crystal  symmetry  system  functional  remark  result
SiI2/NiSi(111) with mixed Ni/Si termination  -  -  RPBE//rev-vdW-DF2  the same calculation in rev-vdW-DF2 missed its lab check; the surface itself rearranges; a bond is so stretched that an adsorbate may be little more than its pieces; some starts fell apart, so it may be short-lived  adsorbate binding energy (negative = attractive) -1.81 eV; ΔE_f (vs. HI(g), SiH4(g), H2(g)) -1.83 eV
dissociative electron attachment to gas-phase RuCl3 yielding Cl⁻ and RuCl2  -  -  ωB97M-V//ωB97X-D3(BJ)  not checked against measurements  thermochemical threshold at 0 K -1.29 eV
(2×2)-O_fcc/Ir(111) at θ_O = 0.25  -  C atom (bonded to 3 H and C; 2.7 Å above the adsorbate-free surface's top heavy atom) of intact adsorbed Ru(EtCp)2, surface concentration Γ = 0.98 nm⁻²  r²SCAN on r²SCAN+rVV10 geometries  partly dissociated, with a bond stretched by over 18%; the hole is probably overscreened in this small cell  final-state partial charge on C from Bader analysis, including the charge of the core hole -1.10 e; extra electrons in the adsorbate's Bader volumes with the core hole relative to the ground state (overestimate of charge transfer) 0.34
loss of one H atom from adsorbed RhHCl2 to the Al/Rh-terminated RhAl(110) surface, leaving RhCl2* and H*  -  -  rev-vdW-DF2  this method puts whole depositions too far uphill  ΔE of reaction with adsorbates at infinite separation -0.31 eV
the gas-phase dissociation GeMeF2 → GeF2 + CH3  -  -  CCSD(T)//ωB97X-D3(BJ)  not checked against measurements  ΔE_diss(0 K) 0.98 eV
interstitial O2 molecule in amorphous In-Ga-Zn oxide (In:Ga:Zn = 1:1:4)  -  site beside a cavity, triplet O2 when q = 0, metal-bonded through only one O, O–Zn bond length 2.38 Å  HISS  a learned potential made the glass; not checked against measurements, and a related check on crystals missed; one site in one model  effective correlation energy U 0.28 eV
atomic F adsorbed on Mo/N-terminated β-Mo2N(001)  -  -  r²SCAN+rVV10//rev-vdW-DF2  the same calculation in rev-vdW-DF2 missed its lab check on binding energies  adsorption Gibbs free energy ΔG_ads(T, p) at T = 200 °C and p = 10 Pa, harmonic approximation -4.28 eV; adsorption Gibbs free energy ΔG_ads(T, p) at T = 300 °C and p = 10 Pa, harmonic approximation -4.08 eV; adsorption Gibbs free energy ΔG_ads(T, p) at T = 400 °C and p = 10 Pa, harmonic approximation -3.87 eV
ZnO (wurtzite), Li content 25% and In content 25% of cation sites  -  zero stress, one Zn24Li12In12O48 special quasirandom structure (SQS), single-domain  r²SCAN  not checked against measurements  piezoelectric modulus e33 1.84 C/m²; piezoelectric modulus e31 -0.65 C/m²; piezoelectric modulus e15 -0.51 C/m²; effective piezoelectric stress coefficient e31,f of a clamped film -2.03 C/m²
HfBi2  Pnnm  r²SCAN geometry, c < a < b setting  PBEsol  without dispersion, so weakly bound layers or chains may lie too far apart  average carrier speed at the Fermi level 3.63 ×10⁵ m/s
interstitial O in amorphous In-Ga-Zn oxide (In:Ga:Zn = 10:1:1)  -  at a site where it rests at charge 0 as a peroxide ion, with O bonded to Zn at 2.10 Å, In at 2.28 Å, and O bonded to In at 2.18 Å, In at 2.19 Å, In at 2.37 Å  DD-PBE0  a learned potential made the glass; not checked against measurements, and a related check on crystals missed; a single hole may be bound too weakly; one site in one model; includes a lasting rearrangement of the glass  effective correlation energy U -0.86 eV
PF2 adsorbate on Mo(110)  -  -  rev-vdW-DF2  -  sum of net atomic Bader charges over the adsorbate -0.70 e; ΔΦ (after minus before adsorption) at one adsorbate per 1.12 nm² 0.46 eV; largest harmonic frequency of the adsorbed species 719 1/cm
gas-phase dissociative electron attachment e⁻ + GaMe(iPr) → GaMe + iPr⁻  -  -  r²SCAN-D4//ωB97X-D3(BJ)  not checked against measurements  thermochemical threshold at 0 K 1.43 eV